trigonal CVZn [P3m1] by r²SCAN -> ΔHf -0.08 eV atom⁻¹